First-principles data

DFT (r2SCAN) gives monoclinic MnAuBi3 (P21/m, No. 11) a density of 10.69 g/cm³, an energy above competing phases of 228 meV/atom, a cohesive energy of 2.61 eV/atom and a states at Fermi level of 0.49 per eV per atom.